Crystal  Symmetry  Method  Modulus of rigidity [GPa]  Elastic modulus (E) [GPa]
monoclinic La2Ni15In11  Cm  r2SCAN  47  126
hexagonal Zr4Zn3  P6/mmm  r2SCAN  52  134
hexagonal Hf2ZnAl3  P63/mmc  r2SCAN  100  237
SrSCl  Cmce  r2SCAN  19  49
Cu4In  I4/m  r2SCAN  25  71
orthorhombic Sr4Ni  Cmcm  r2SCAN+rVV10  10  24
hexagonal Zr6FeAl2  P-62m  PBEsol  51  132
MnGaSi  I4mm  r2SCAN  137  328
orthorhombic Ac2Ir3Ga5  Ibam  r2SCAN  51  134
orthorhombic Ba3SiO  Pnma  r2SCAN  22  56
KVO3  Pbcm  r2SCAN+rVV10  15  39
KBS2  R-3c  r2SCAN+rVV10  7  18